DFT results

According to revPBE+D3(BJ), Be4I5Br3 [P1, no. 1] (-1% biaxial strain in the (001) plane) has a calculated bandgap of 4.4 eV.
According to DFT-PBEsol, LaSc2S4I [P4/mmm, no. 123] (-1% uniaxial strain along [100]) has an elastic strain energy of 0.474 meV/atom and a tension-positive uniaxial stress of -0.480 GPa.
At the DFT (LDA) level, Na2TaNbO6 [Pm] shows an electron effective mass m* of 0.43 mₑ.
According to PET-OMat-S (machine-learned potential), Nd2O3 [P-3m1, no. 164] (+1% biaxial strain in the (0001) plane) has an elastic strain energy of 2.111 meV/atom and a mean biaxial stress (tension positive) of 2.180 GPa.
According to MACE-MPA-0 (machine-learned potential), Ta3Nb5N8 [P3m1, no. 156] has a volume per atom of 11 Å³ per atom.
According to DFT-PBEsol, MgZn3S3Te [P3m1, no. 156] has an a-axis lattice constant of 3.970 Å, a lattice constant c of 12.97 Å, a ρ of 4.169 g/cm³, an average distance from each atom to its closest neighbor of 2.376 Å, a d_min(Zn–first shell) of 2.302 Å and a distance from Zn to its farthest first-shell neighbor of 2.623 Å.
At the DFT (r2SCAN) level, CoCu2 [I4/mmm, no. 139] (remark: doubtful: it includes the strain energy of another functional's geometry) shows a formation enthalpy of 0.1 eV per atom.
According to DFT (r2SCAN), KScZr2O6 [Amm2, no. 38] has an electron effective mass m* of 1.63 mₑ.
According to DFT-PBE, a 2D form of ScSbSe2Te (+0.5% biaxial strain in its plane) (remark: without LO-TO splitting) has a top zone-centre optical mode of 248 cm-1.
According to DFT (r2SCAN), NiRu [P4/mmm, no. 123] has an average DOS within approximately ±0.2 eV of the Fermi level of 1.187 states/eV per atom and a Fermi-surface average of v_F of 4.257 10⁵ m/s.
According to DFT (LDA), Fe3Co2Mn [P4/mmm] (remark: doubtful: it includes the strain energy of another functional's geometry) has a formation enthalpy of 0.1 eV per atom.
According to DFT (LDA), GaInB2N4 [P4/mmm, no. 123] (remark: doubtful: it includes the strain energy of another functional's geometry) has a formation enthalpy of 0.6 eV per atom.